DFT results

Ba$_4$SbP (P4/mmm) was studied in PBEsol, where its bulk modulus equals 29 GPa.
RbInBr$_6$ (P1) was studied in r2SCAN, where its lowest zone-center optical phonon frequency (negative if imaginary) equals 19.36 cm⁻¹.
Within PBEsol, In$_2$AlN$_3$ (P$\bar{3}$m1) (external pressure of 3 GPa) is found to have a lowest zone-center optical phonon frequency (negative if imaginary) of 116.8 cm⁻¹, a Tr(κ$_L$)/3 at 300 K of 9.859 W/m-K, a lattice contribution to the thermal conductivity normal to the c axis at 300 K of 9.465 W/m-K, a κ$_L$ along the c axis at 300 K of 10.65 W/m-K and a directionally averaged lattice thermal conductivity at 300 K without isotope scattering of 9.868 W/m-K.
Zr$_2$PdIn (P4/mmm) was studied in r2SCAN, where its intrinsic resistivity at 300 K equals 29.2 μΩ·cm.